Compound & Symmetry & Case & Functional & Result \\
\hline
Bi2MgHfO8 & Imm2 & - & r²SCAN+rVV10 & density 8.18 g cm⁻³; decomposition energy ΔE$_d$ (compound minus competing phases) 63 meV per atom; cohesion energy 5.04 eV per atom \\
rhombohedral Fe$_5$GeSi$_4$ & No. 166 & - & r2SCAN & E$_{form}$ -0.1 eV per atom \\
triclinic Cr$_8$InCd$_3$AsSe$_3$S$_{12}$ & No. 1 & - & r2SCAN & B$_0$ 85 GPa \\
Mn2SiO4 & R-3 & (10-11) surface & r2SCAN & E$_{surf}$ 1.2 J m⁻² \\
MgCoTe3 & R-3 & - & r²SCAN+rVV10 & E$_{form}$ -0.3 eV per atom \\
C2N4Cl2 & P21/c & - & HSE06+D3 & net spin moment 0.0 μ_B/atom \\
monoclinic Ru$_4$B & No. 8 & - & r2SCAN & net spin moment 0.0 μ_B/atom \\
NiB3 & Pm-3 & - & r2SCAN & V/N 8 Å3/atom \\
orthorhombic InV$_3$ & No. 63 & - & r2SCAN & density 7.11 g cm⁻³; cohesion energy 4.09 eV per atom; DOS at the Fermi level 0.654 per eV per atom \\
monoclinic CrPoAt & No. 11 & - & HSE06 & calculated minimum vertical gap between the valence and conduction bands 1.16 eV \\
monoclinic Co$_4$TaGe$_4$ & No. 12 & - & r2SCAN & net spin moment 0.0 μ_B/atom \\
rhombohedral manganese(II) hexafluorotitanate (MnTiF$_6$) & No. 148 & - & r²SCAN+U & shear modulus μ 21 GPa; elastic modulus 42 GPa \\